{"formula": "zincblende boron nitride", "case": "Cr_B center, q = +1, S = 2/2, without phonon–carrier scattering, n_def = 1×10²⁰ cm⁻³", "xc": "PBEsol (partly with r2SCAN force constants) + T-matrix and Boltzmann transport", "remark": "the same calculation in r2SCAN missed its lab check on dopants that give free carriers; the defect's scattering is probably a little low; leaves out scattering by the defect's spin or reorientation; from a small supercell, whose images affect the defect strongly", "mean phonon-defect scattering rate (3 THz) [ns⁻¹]": 0.72, "mean phonon-defect scattering rate (4 THz) [ns⁻¹]": 3.6, "mean phonon-defect scattering rate (6 THz) [ns⁻¹]": 210, "mean phonon-defect scattering rate (8 THz) [ns⁻¹]": 200, "mean phonon-defect scattering rate (12 THz) [ns⁻¹]": 75, "mean phonon-defect scattering rate (16 THz) [ns⁻¹]": 100}
{"formula": "zincblende gallium phosphide", "case": "vanadium substitutional on Ga, 1×10^20 uncharged defects per cm³, each with 2 unpaired electrons", "xc": "r2SCAN + T-matrix and Boltzmann transport", "remark": "this method missed its lab check; leaves out scattering by the defect's spin or reorientation", "mean phonon-defect scattering rate (0.5 THz) [ns⁻¹]": 0.0080, "mean phonon-defect scattering rate (1 THz) [ns⁻¹]": 0.14, "mean phonon-defect scattering rate (1.5 THz) [ns⁻¹]": 0.90, "mean phonon-defect scattering rate (2 THz) [ns⁻¹]": 3.7, "mean phonon-defect scattering rate (3 THz) [ns⁻¹]": 21}
{"formula": "silicon-I", "case": "Sn_Si center, neutral defects at 1e20 cm⁻³", "xc": "PBEsol (partly with r2SCAN force constants) + T-matrix and Boltzmann transport", "remark": "the same calculation in r2SCAN missed its lab check", "mean phonon-defect scattering rate (1 THz) [ns⁻¹]": 0.47, "mean phonon-defect scattering rate (1.5 THz) [ns⁻¹]": 4.3, "mean phonon-defect scattering rate (2 THz) [ns⁻¹]": 54, "mean phonon-defect scattering rate (3 THz) [ns⁻¹]": 76, "mean phonon-defect scattering rate (4 THz) [ns⁻¹]": 59, "mean phonon-defect scattering rate (6 THz) [ns⁻¹]": 64}
{"formula": "MgO", "sg": "Fm-3m", "case": "Er on Mg's site, charge +1, no free-carrier scattering, 1e20 defects/cm³", "xc": "r2SCAN + T-matrix and Boltzmann transport", "remark": "this method missed its lab check on dopants that give free carriers; the defect's scattering is probably a little low", "mean phonon-defect scattering rate (2 THz) [ns⁻¹]": 4.5, "mean phonon-defect scattering rate (3 THz) [ns⁻¹]": 57, "mean phonon-defect scattering rate (4 THz) [ns⁻¹]": 460, "mean phonon-defect scattering rate (6 THz) [ns⁻¹]": 93, "mean phonon-defect scattering rate (8 THz) [ns⁻¹]": 78, "mean phonon-defect scattering rate (12 THz) [ns⁻¹]": 180}
{"formula": "gallium antimonide-I", "case": "Si_Ga center, q = +1, n_def = 1 × 10²⁰ cm⁻³, no scattering by free carriers", "xc": "HSE06 (partly with r2SCAN force constants) + T-matrix and Boltzmann transport", "remark": "the same calculation in r2SCAN missed its lab check on dopants that give free carriers; the defect's scattering is probably a little low", "mean phonon-defect scattering rate (0.5 THz) [ns⁻¹]": 0.0090, "mean phonon-defect scattering rate (1 THz) [ns⁻¹]": 0.19, "mean phonon-defect scattering rate (1.5 THz) [ns⁻¹]": 4.2, "mean phonon-defect scattering rate (2 THz) [ns⁻¹]": 25, "mean phonon-defect scattering rate (3 THz) [ns⁻¹]": 25}
{"formula": "4H-silicon carbide", "case": "Ta_C center, 4H phase, Ta displaced from the quasi-cubic C site on relaxation, +1 charge state, 1×10²⁰ defects per cm³, without phonon-electron scattering", "xc": "r2SCAN + T-matrix and Boltzmann transport", "remark": "this method missed its lab check on dopants that give free carriers; the defect's scattering is probably a little low", "mean phonon-defect scattering rate (2 THz) [ns⁻¹]": 5.8, "mean phonon-defect scattering rate (3 THz) [ns⁻¹]": 170, "mean phonon-defect scattering rate (4 THz) [ns⁻¹]": 650, "mean phonon-defect scattering rate (6 THz) [ns⁻¹]": 120, "mean phonon-defect scattering rate (8 THz) [ns⁻¹]": 230, "mean phonon-defect scattering rate (12 THz) [ns⁻¹]": 170}
{"formula": "diamond-cubic Ge", "sg": "Fd-3m", "case": "Te on Ge's site, charge +2, no free-carrier scattering, 1e20 defects/cm³", "xc": "HSE06 (partly with r2SCAN force constants) + T-matrix and Boltzmann transport", "remark": "the same calculation in r2SCAN missed its lab check on dopants that give free carriers; from a small supercell, whose images affect the defect strongly", "mean phonon-defect scattering rate (0.5 THz) [ns⁻¹]": 0.017, "mean phonon-defect scattering rate (1 THz) [ns⁻¹]": 0.36, "mean phonon-defect scattering rate (1.5 THz) [ns⁻¹]": 3.7, "mean phonon-defect scattering rate (2 THz) [ns⁻¹]": 40, "mean phonon-defect scattering rate (3 THz) [ns⁻¹]": 23, "mean phonon-defect scattering rate (4 THz) [ns⁻¹]": 15}
{"formula": "wurtzite BeO", "sg": "P63mc", "case": "Ge on Be's site, charge +2, no free-carrier scattering, 1e20 defects/cm³", "xc": "r2SCAN + T-matrix and Boltzmann transport", "remark": "this method missed its lab check on dopants that give free carriers; the defect's scattering is probably a little low", "mean phonon-defect scattering rate (3 THz) [ns⁻¹]": 5.5, "mean phonon-defect scattering rate (4 THz) [ns⁻¹]": 38, "mean phonon-defect scattering rate (6 THz) [ns⁻¹]": 360, "mean phonon-defect scattering rate (8 THz) [ns⁻¹]": 110, "mean phonon-defect scattering rate (12 THz) [ns⁻¹]": 91, "mean phonon-defect scattering rate (16 THz) [ns⁻¹]": 180}
{"formula": "zinc-blende InAs", "sg": "F-43m", "case": "interstitial Si, charge +2, no free-carrier scattering, 1e20 defects/cm³", "xc": "HSE06 (partly with r2SCAN force constants) + T-matrix and Boltzmann transport", "remark": "the same calculation in r2SCAN missed its lab check on dopants that give free carriers; the defect's scattering is probably a little low", "mean phonon-defect scattering rate (0.5 THz) [ns⁻¹]": 0.020, "mean phonon-defect scattering rate (1 THz) [ns⁻¹]": 1.3, "mean phonon-defect scattering rate (1.5 THz) [ns⁻¹]": 40, "mean phonon-defect scattering rate (2 THz) [ns⁻¹]": 89}
{"formula": "indium gallium zinc oxide (ZnInGaO4)", "sg": "R3m", "case": "Ta_Ga center, ordered model, q = +2, n_def = 1×10²⁰ cm⁻³, without phonon-carrier scattering", "xc": "r2SCAN + T-matrix and Boltzmann transport", "remark": "this method missed its lab check on dopants that give free carriers; the defect's scattering is probably a little low; the real, disordered material conducts heat much less well", "mean phonon-defect scattering rate (0.5 THz) [ns⁻¹]": 0.026, "mean phonon-defect scattering rate (1 THz) [ns⁻¹]": 0.48, "mean phonon-defect scattering rate (1.5 THz) [ns⁻¹]": 3.3, "mean phonon-defect scattering rate (2 THz) [ns⁻¹]": 17, "mean phonon-defect scattering rate (3 THz) [ns⁻¹]": 56, "mean phonon-defect scattering rate (4 THz) [ns⁻¹]": 56}
{"formula": "wurtzite gallium nitride", "sg": "P63mc", "case": "Zn_Ga center, q = -1, n_def = 1 × 10²⁰ cm⁻³, no scattering by free carriers", "xc": "PBEsol (partly with r2SCAN force constants) + T-matrix and Boltzmann transport", "remark": "the same calculation in r2SCAN missed its lab check on dopants that give free carriers; the defect's scattering is probably a little low", "mean phonon-defect scattering rate (1 THz) [ns⁻¹]": 0.014, "mean phonon-defect scattering rate (1.5 THz) [ns⁻¹]": 0.067, "mean phonon-defect scattering rate (2 THz) [ns⁻¹]": 0.21, "mean phonon-defect scattering rate (3 THz) [ns⁻¹]": 1.4, "mean phonon-defect scattering rate (4 THz) [ns⁻¹]": 13, "mean phonon-defect scattering rate (6 THz) [ns⁻¹]": 23}
{"formula": "ZB gallium arsenide", "case": "F_As center, q = +2, F relaxed off-site, no electron–phonon scattering, defect density 1e20 cm⁻³", "xc": "PBEsol (partly with r2SCAN force constants) + T-matrix and Boltzmann transport", "remark": "the same calculation in r2SCAN missed its lab check on dopants that give free carriers; the defect's scattering is probably a little low", "mean phonon-defect scattering rate (0.5 THz) [ns⁻¹]": 0.26, "mean phonon-defect scattering rate (1 THz) [ns⁻¹]": 6.2, "mean phonon-defect scattering rate (1.5 THz) [ns⁻¹]": 56, "mean phonon-defect scattering rate (2 THz) [ns⁻¹]": 79, "mean phonon-defect scattering rate (3 THz) [ns⁻¹]": 81, "mean phonon-defect scattering rate (4 THz) [ns⁻¹]": 72}
{"formula": "beta-Si3N4", "sg": "P63/m", "case": "interstitial O, charge -2, no free-carrier scattering, 1e20 defects/cm³", "xc": "r2SCAN + T-matrix and Boltzmann transport", "remark": "this method missed its lab check on dopants that give free carriers; the defect's scattering is probably a little low; this method makes the pure crystal's conductivity far too high", "mean phonon-defect scattering rate (2 THz) [ns⁻¹]": 0.38, "mean phonon-defect scattering rate (3 THz) [ns⁻¹]": 5.0, "mean phonon-defect scattering rate (4 THz) [ns⁻¹]": 7.8, "mean phonon-defect scattering rate (6 THz) [ns⁻¹]": 130, "mean phonon-defect scattering rate (8 THz) [ns⁻¹]": 130, "mean phonon-defect scattering rate (12 THz) [ns⁻¹]": 130}
{"formula": "zincblende aluminum arsenide", "case": "Ni_i center, neutral defects at 1e20 cm⁻³", "xc": "r2SCAN + T-matrix and Boltzmann transport", "remark": "this method missed its lab check", "mean phonon-defect scattering rate (0.5 THz) [ns⁻¹]": 0.016, "mean phonon-defect scattering rate (1 THz) [ns⁻¹]": 0.37, "mean phonon-defect scattering rate (1.5 THz) [ns⁻¹]": 3.7, "mean phonon-defect scattering rate (2 THz) [ns⁻¹]": 51, "mean phonon-defect scattering rate (3 THz) [ns⁻¹]": 74, "mean phonon-defect scattering rate (4 THz) [ns⁻¹]": 77}
{"formula": "wurtzite zinc oxide", "case": "Y_Zn center, q = +1, n_def = 1 × 10²⁰ cm⁻³, no scattering by free carriers", "xc": "r2SCAN + T-matrix and Boltzmann transport", "remark": "this method missed its lab check on dopants that give free carriers; the defect's scattering is probably a little low", "mean phonon-defect scattering rate (1.5 THz) [ns⁻¹]": 98, "mean phonon-defect scattering rate (2 THz) [ns⁻¹]": 45, "mean phonon-defect scattering rate (3 THz) [ns⁻¹]": 42, "mean phonon-defect scattering rate (4 THz) [ns⁻¹]": 22}
{"formula": "alpha-alumina", "case": "Pb_Al center, q = +1, n_def = 1 × 10²⁰ cm⁻³, no scattering by free carriers", "xc": "PBEsol (partly with r2SCAN force constants) + T-matrix and Boltzmann transport", "remark": "the same calculation in r2SCAN missed its lab check on dopants that give free carriers; the defect's scattering is probably a little low", "mean phonon-defect scattering rate (2 THz) [ns⁻¹]": 9.1, "mean phonon-defect scattering rate (3 THz) [ns⁻¹]": 400, "mean phonon-defect scattering rate (4 THz) [ns⁻¹]": 290, "mean phonon-defect scattering rate (6 THz) [ns⁻¹]": 86, "mean phonon-defect scattering rate (8 THz) [ns⁻¹]": 110, "mean phonon-defect scattering rate (12 THz) [ns⁻¹]": 140}
{"formula": "cubic boron phosphide", "case": "Sb_B center, charge state +1, 1 unpaired electron, free-carrier scattering neglected, defect concentration 1 × 10²⁰ cm⁻³", "xc": "r2SCAN + T-matrix and Boltzmann transport", "remark": "this method missed its lab check on dopants that give free carriers; leaves out scattering by the defect's spin or reorientation", "mean phonon-defect scattering rate (1.5 THz) [ns⁻¹]": 1.0, "mean phonon-defect scattering rate (2 THz) [ns⁻¹]": 6.5, "mean phonon-defect scattering rate (3 THz) [ns⁻¹]": 900, "mean phonon-defect scattering rate (4 THz) [ns⁻¹]": 51, "mean phonon-defect scattering rate (6 THz) [ns⁻¹]": 64, "mean phonon-defect scattering rate (8 THz) [ns⁻¹]": 110}
{"formula": "zincblende indium phosphide", "case": "O_P center, neutral charge state, 1 unpaired electron, defect concentration 1 × 10²⁰ cm⁻³", "xc": "PBEsol (partly with r2SCAN force constants) + T-matrix and Boltzmann transport", "remark": "the same calculation in r2SCAN missed its lab check; leaves out scattering by the defect's spin or reorientation", "mean phonon-defect scattering rate (0.5 THz) [ns⁻¹]": 0.017, "mean phonon-defect scattering rate (1 THz) [ns⁻¹]": 0.48, "mean phonon-defect scattering rate (1.5 THz) [ns⁻¹]": 5.6, "mean phonon-defect scattering rate (2 THz) [ns⁻¹]": 35, "mean phonon-defect scattering rate (3 THz) [ns⁻¹]": 0.98}
{"formula": "β-gallium oxide", "case": "gallium monovacancy (V_Ga), tetrahedral Ga position, defect charge -3, defect conc. 1E20/cm³, carrier–phonon scattering omitted", "xc": "HSE06 (partly with r2SCAN force constants) + T-matrix and Boltzmann transport", "remark": "the same calculation in r2SCAN missed its lab check on dopants that give free carriers; the defect's scattering is probably a little low; the change in the bonds probably reaches beyond the atoms calculated; a lower structure may have been missed; this charge state may not be the stable one", "mean phonon-defect scattering rate (1.5 THz) [ns⁻¹]": 8.0, "mean phonon-defect scattering rate (2 THz) [ns⁻¹]": 28, "mean phonon-defect scattering rate (3 THz) [ns⁻¹]": 140, "mean phonon-defect scattering rate (4 THz) [ns⁻¹]": 160, "mean phonon-defect scattering rate (6 THz) [ns⁻¹]": 130}
{"formula": "zincblende aluminum phosphide", "sg": "F-43m", "case": "phosphorus monovacancy (V_P), q = +3, n_def = 1 × 10²⁰ cm⁻³, no scattering by free carriers", "xc": "HSE06 (partly with r2SCAN force constants) + T-matrix and Boltzmann transport", "remark": "the same calculation in r2SCAN missed its lab check on dopants that give free carriers; the defect's scattering is probably a little low; a lower structure may have been missed; this charge state may not be the stable one", "mean phonon-defect scattering rate (1 THz) [ns⁻¹]": 0.82, "mean phonon-defect scattering rate (1.5 THz) [ns⁻¹]": 4.7, "mean phonon-defect scattering rate (2 THz) [ns⁻¹]": 17, "mean phonon-defect scattering rate (3 THz) [ns⁻¹]": 140, "mean phonon-defect scattering rate (4 THz) [ns⁻¹]": 190, "mean phonon-defect scattering rate (6 THz) [ns⁻¹]": 150}
{"formula": "zincblende GeSi", "sg": "F-43m", "case": "Nb_Ge center, ordered structure, charge state -1, 2 unpaired electrons, free-carrier scattering neglected, defect concentration 1 × 10²⁰ cm⁻³", "xc": "r2SCAN + T-matrix and Boltzmann transport", "remark": "this method missed its lab check on dopants that give free carriers; leaves out scattering by the defect's spin or reorientation; the real, disordered material conducts heat much less well", "mean phonon-defect scattering rate (0.5 THz) [ns⁻¹]": 0.035, "mean phonon-defect scattering rate (1 THz) [ns⁻¹]": 0.59, "mean phonon-defect scattering rate (1.5 THz) [ns⁻¹]": 3.6, "mean phonon-defect scattering rate (2 THz) [ns⁻¹]": 21, "mean phonon-defect scattering rate (3 THz) [ns⁻¹]": 130, "mean phonon-defect scattering rate (4 THz) [ns⁻¹]": 71}
{"formula": "zincblende boron arsenide", "case": "F_As center, charge state +1, 1 unpaired electron, off-center F, free-carrier scattering neglected, defect concentration 1×10²⁰ cm⁻³", "xc": "r2SCAN + T-matrix and Boltzmann transport", "remark": "this method missed its lab check on dopants that give free carriers; leaves out scattering by the defect's spin or reorientation", "mean phonon-defect scattering rate (1.5 THz) [ns⁻¹]": 1.7, "mean phonon-defect scattering rate (2 THz) [ns⁻¹]": 6.1, "mean phonon-defect scattering rate (3 THz) [ns⁻¹]": 68, "mean phonon-defect scattering rate (4 THz) [ns⁻¹]": 130, "mean phonon-defect scattering rate (6 THz) [ns⁻¹]": 100, "mean phonon-defect scattering rate (8 THz) [ns⁻¹]": 98}
{"formula": "diamond (carbon)", "case": "Fe_i center, charge state +1, 1 unpaired electron, free-carrier scattering neglected, defect concentration 1 × 10²⁰ cm⁻³", "xc": "HSE06 (partly with r2SCAN force constants) + T-matrix and Boltzmann transport", "remark": "the same calculation in r2SCAN missed its lab check on dopants that give free carriers; leaves out scattering by the defect's spin or reorientation; from a small supercell, whose images affect the defect strongly", "mean phonon-defect scattering rate (4 THz) [ns⁻¹]": 10, "mean phonon-defect scattering rate (6 THz) [ns⁻¹]": 410, "mean phonon-defect scattering rate (8 THz) [ns⁻¹]": 340, "mean phonon-defect scattering rate (12 THz) [ns⁻¹]": 170, "mean phonon-defect scattering rate (16 THz) [ns⁻¹]": 230, "mean phonon-defect scattering rate (24 THz) [ns⁻¹]": 200}
{"formula": "bixbyite indium oxide", "sg": "Ia-3", "case": "Ni_In center, indium site of S6 point symmetry, charge q = +1, scattering from mobile carriers omitted, [defect] = 1 × 10²⁶ m⁻³", "xc": "r2SCAN + T-matrix and Boltzmann transport", "remark": "this method missed its lab check on dopants that give free carriers; the defect's scattering is probably a little low; the change in the bonds probably reaches beyond the atoms calculated", "mean phonon-defect scattering rate (0.5 THz) [ns⁻¹]": 0.025, "mean phonon-defect scattering rate (1 THz) [ns⁻¹]": 0.33, "mean phonon-defect scattering rate (1.5 THz) [ns⁻¹]": 1.4, "mean phonon-defect scattering rate (2 THz) [ns⁻¹]": 4.1, "mean phonon-defect scattering rate (3 THz) [ns⁻¹]": 30, "mean phonon-defect scattering rate (4 THz) [ns⁻¹]": 47}
{"formula": "rutile tin dioxide", "sg": "P42/mnm", "case": "Mg_Sn center, q = -2, n_def = 1 × 10²⁰ cm⁻³, no scattering by free carriers", "xc": "PBEsol (partly with r2SCAN force constants) + T-matrix and Boltzmann transport", "remark": "the same calculation in r2SCAN missed its lab check on dopants that give free carriers; the defect's scattering is probably a little low", "mean phonon-defect scattering rate (1.5 THz) [ns⁻¹]": 1.0, "mean phonon-defect scattering rate (2 THz) [ns⁻¹]": 3.3, "mean phonon-defect scattering rate (3 THz) [ns⁻¹]": 33, "mean phonon-defect scattering rate (4 THz) [ns⁻¹]": 47, "mean phonon-defect scattering rate (6 THz) [ns⁻¹]": 71, "mean phonon-defect scattering rate (8 THz) [ns⁻¹]": 84}
{"formula": "monoclinic HfO2", "sg": "P21/c", "case": "C on O's site, threefold O site, charge +4, C relaxed off the site, like an interstitial beside a vacancy, no free-carrier scattering, 1e20 defects/cm³", "xc": "r2SCAN + T-matrix and Boltzmann transport", "remark": "this method missed its lab check on dopants that give free carriers; the defect's scattering is probably a little low; the host's anharmonic force constants fit less well than usual", "mean phonon-defect scattering rate (1.5 THz) [ns⁻¹]": 16, "mean phonon-defect scattering rate (2 THz) [ns⁻¹]": 57, "mean phonon-defect scattering rate (3 THz) [ns⁻¹]": 110, "mean phonon-defect scattering rate (4 THz) [ns⁻¹]": 130, "mean phonon-defect scattering rate (6 THz) [ns⁻¹]": 160, "mean phonon-defect scattering rate (8 THz) [ns⁻¹]": 180}
{"formula": "monoclinic zirconia", "case": "Sn_Zr center, neutral defects at 1e20 cm⁻³", "xc": "HSE06 (partly with r2SCAN force constants) + T-matrix and Boltzmann transport", "remark": "the same calculation in r2SCAN missed its lab check; the host's anharmonic force constants fit less well than usual", "mean phonon-defect scattering rate (1.5 THz) [ns⁻¹]": 1.6, "mean phonon-defect scattering rate (2 THz) [ns⁻¹]": 7.0, "mean phonon-defect scattering rate (3 THz) [ns⁻¹]": 62, "mean phonon-defect scattering rate (4 THz) [ns⁻¹]": 40, "mean phonon-defect scattering rate (6 THz) [ns⁻¹]": 24, "mean phonon-defect scattering rate (8 THz) [ns⁻¹]": 40}